Crystal & System & Method & Remark & Result \\
\hline
protonolysis reaction RuF₅ + (CH₃)₂NNH₂ → Ru(CH₃N(CH₃)NH)F₄ + HF in the gas phase & - & PBE0-D3(BJ)//ωB97X-D3(BJ) & the same calculation in ωB97M-V missed its lab check on activation energies & activation enthalpy at 298 K (from separated reactants, quartet path) -142.4 kJ/mol \\
homogeneous gas reaction MoOCl$_3$ + N$_2$H$_4$ → Mo(NH$_2$NH)(OH)Cl$_3$ (addition route) & - & r2SCAN-D4//ωB97X-D3(BJ) & not checked against measurements & activation enthalpy at 298 K (from separated reactants, doublet path) 20.2 kJ/mol \\
gas-phase silylation reaction Rh(CH$_2$CHCH$_2$)$_3$ + Si$_2$Cl$_6$ → Rh(CH$_2$CHCH$_2$)$_2$(SiCl$_3$) + SiCl$_3$CH$_2$CHCH$_2$ & - & r2SCAN-D4//ωB97X-D3(BJ) & not checked against measurements; part of the path wasn't followed, so the barrier may be higher & activation enthalpy at 298 K (from separated reactants, singlet path) 136.0 kJ/mol \\
abstraction reaction RuCl₄ + CH₃ → RuCl₃ + CH₃Cl in the gas phase & - & CCSD(T)//ωB97X-D3(BJ) & the same calculation in ωB97M-V missed its lab check on activation energies; a ground state's spin is unsure; its basis overbinds saddles with such heavy atoms, so the barrier is probably too low & activation enthalpy at 298 K (from separated reactants, doublet path) -55.9 kJ/mol \\
the gas-phase oxidative addition Ru(CH2CHCHCH2)(CO)2 + CH3CH2I → Ru(CH2CHCHCH2)(C2H5)I(CO)2 & - & r2SCAN-D4//ωB97X-D3(BJ) & the same calculation in ωB97M-V missed its lab check on activation energies; backside and radical paths weren't searched & activation enthalpy at 298 K (from separated reactants, singlet path) 44.3 kJ/mol \\
the gas-phase abstraction Co(Me-amd)2 + CH3 → Co(CH3NC(CH3)NCH2)(Me-amd) + CH4 & Me-amd: N,N'-dimethylacetamidinate & PBE0-D3(BJ)//ωB97X-D3(BJ) & the same calculation in ωB97M-V missed its lab check on activation energies & activation enthalpy at 298 K (from separated reactants, triplet path) 45.3 kJ/mol \\
gas-phase reaction between SiF$_4$ and GeH$_2$ yielding the insertion product GeH$_2$FSiF$_3$ & - & CCSD(T)//ωB97X-D3(BJ) & the same calculation in ωB97M-V missed its lab check on activation energies; its basis overbinds saddles with such heavy atoms, so the barrier is probably too low & activation enthalpy at 298 K (from separated reactants, singlet path) 53.7 kJ/mol \\
gas-phase abstraction reaction Ru(C4H6)(PhEt) + F → Ru(cyclo[C(CHCH$_3$)CHCHCHCHCH])(CH$_2$CHCHCH$_2$) + HF & PhEt: ethylbenzene & PBE0-D3(BJ)//ωB97X-D3(BJ) & the same calculation in ωB97M-V missed its lab check on activation energies & activation enthalpy at 298 K (from separated reactants, doublet path) -179.4 kJ/mol \\